Simulation summary

Compound; Space group; System; Method; Activation energy of F's diffusion in the perfect crystal, in dynamics under a universal potential [eV]
F4 Lu1 Na1; P4/mmm; element: F, temperature: 800, vacancies: 0; PET-MAD, by classical dynamics; 0.36
Al1 Ba3 F5 Sn1; P6₃mc; element: F, temperature: 800, vacancies: 0; PET-MAD, by classical dynamics; 0.74